* ZrN [Fm-3m, No. 225], nickel diffusion by exchange with a vacancy, substitutional on the Zr site, paired with V_Zr: r²SCAN (remark: not checked against measurements) solute-vacancy binding energy (positive if they attract) 0.01 eV
* RuAl [Pm-3m, No. 221], cobalt diffusion by exchange with a vacancy, substitutional on the Al site, paired with V_Al: PBEsol on r²SCAN geometries (remark: not checked against measurements; the vacancy wasn't relaxed in its final electronic state) solute-vacancy binding energy (positive if they attract) -0.02 eV
* TaSi₂ [P6₂22, No. 180], sodium diffusion by exchange with a vacancy, substitutional on the Si site, paired with V_Si: RPBE on r²SCAN geometries (remark: not checked against measurements) solute-vacancy binding energy (positive if they attract) 0.50 eV
* RuTi [Pm-3m], Cu migration by the vacancy mechanism, on Ru's site, paired with a vacancy of Ru: r²SCAN (remark: not checked against measurements) solute-vacancy binding energy (positive if they attract) 0.04 eV
* TiSi₂ [Fddd, No. 70], molybdenum diffusion by exchange with a vacancy, occupying the Ti lattice site, associated with a missing Ti atom, lattice constants in the order c > b > a: RPBE on r²SCAN geometries (remark: not checked against measurements) solute-vacancy binding energy (positive if they attract) 0.12 eV
* Al₃Sc [Pm-3m, No. 221], tungsten diffusion by exchange with a vacancy, substitutional on the Al site, paired with V_Al: optB86b-vdW on r²SCAN geometries (remark: not checked against measurements) solute-vacancy binding energy (positive if they attract) 0.12 eV
* NiAl [Pm-3m], Ge migration by the vacancy mechanism, on Ni's site, paired with a vacancy of Ni: PBEsol on r²SCAN geometries (remark: not checked against measurements) solute-vacancy binding energy (positive if they attract) 0.12 eV
* Ti [P6₃/mmc, No. 194], molybdenum diffusion by exchange with a vacancy, substitutional on the Ti site, paired with V_Ti: PBEsol on r²SCAN geometries (remark: not checked against measurements) solute-vacancy binding energy (positive if they attract) 0.13 eV
* TiC [Fm-3m], Ag migration by the vacancy mechanism, on Ti's site, paired with a vacancy of Ti: PBEsol on r²SCAN geometries (remark: not checked against measurements) solute-vacancy binding energy (positive if they attract) 2.29 eV
* Ti₅Si₃ [P6₃/mcm, No. 193], tantalum diffusion by exchange with a vacancy, substitutional on the Ti site, paired with V_Ti: optB86b-vdW on r²SCAN geometries (remark: not checked against measurements) solute-vacancy binding energy (positive if they attract) 0.03 eV
* TiAl3 [I4/mmm], In migration by the vacancy mechanism, on Al's site, paired with a vacancy of Al: r²SCAN (remark: not checked against measurements) solute-vacancy binding energy (positive if they attract) 0.20 eV
* Ti2N [P42/mnm], Mo migration by the vacancy mechanism, on Ti's site, paired with a vacancy of Ti: r²SCAN (remark: not checked against measurements) solute-vacancy binding energy (positive if they attract) 0.23 eV